First-principles data

Within strained cells' levels (r2SCAN, without spin-orbit coupling), NaScS2 in Fd-3m (temperature: 300, bands: hse06, carriers: holes, doping: 19) is found to have a holes' deformation potential of 1.2 eV.